Computed values

La4Ni2Zn2BC (space group I4/mmm) was studied in DFT-HSE06, where its lowest optical phonon at the zone centre (negative if imaginary) equals 13.66 cm⁻¹.
LuNbO4 (space group C2/m) was studied in vdW-DF-cx (remark: doubtful: it includes the strain energy of another functional's geometry), where its formation energy equals -3.1 eV per atom.
Within DFT-r2SCAN, Pb4S3Se (space group Pmmm) is found to have a formation energy of -0.7 eV per atom.
BeAg2TiSe4 (space group I-42m) was studied in DFT-r2SCAN, where its volume equals 23 Å³ per atom.
Within PET-OMat-S (machine-learned potential), MnGeN2 (space group P63/mmc) is found to have a lowest optical phonon at the zone centre (negative if imaginary) of 71.94 cm⁻¹.
SrYAl4 (space group F-43m) (+0.5% biaxial strain in the (110) plane) was studied in PET-OMAD-S (machine-learned potential), where its volume equals 21 Å³ per atom.
AlNiRuTi (space group P4mm) was studied in rSCAN, where its density of states within about 0.2 eV of the Fermi level equals 0.336 states/eV per atom and its mean Fermi velocity equals 4.077 10⁵ m/s.
Within DFT-PBEsol, Al3GaGe2O8 (space group P1) is found to have a shear modulus (Hill average) of 28.17 GPa, a Young's modulus (Hill average) of 71.07 GPa, a highest zone-centre vibration of the computed cell of 975.6 cm⁻¹, an energy of mixing from GeGa2O4 and GeAl2O4 in the Ama2 structure of 2.097 meV/atom, a Poisson's ratio (Hill average) of 0.261 and a longitudinal speed of sound in a polycrystal of 4.915 km/s.